Calculated properties

When a surface O atom (bonded to Hf, and to C of the adsorbate; 0.7 Å above the adsorbate-free surface's top heavy atom) beside reacted hexafluoroacetylacetone (enol) (split into C5HF6O2 (on Hf and O) and H (on O)) on bare, unpassivated (001) surface of the monoclinic polymorph of HfO₂ (coverage 0.95 per nm²) is calculated with r2SCAN+rVV10 (remark: the surface is metastable, as it has a lower form; other products may be lower), the bond length O-Hf is 1.99 Å and the bond length O-C (to the adsorbate) is 1.38 Å.
When the gas-phase reaction HfCp2Cl2 + cyclo[CH2SiH2CH2SiH2] → Hf(CH2SiH2CH2SiH2(cyclo[CHCHCHCHCH]))CpCl2 (second reactant: a molecular model of a carbosilane ring of two Si; surface modeled: a low-k organosilicate) is calculated with ωB97X-D3(BJ), the Hirshfeld charge on the Hf in the product is 0.58 e and the Hirshfeld charge on the Si at the reaction site in the product is 0.34 e.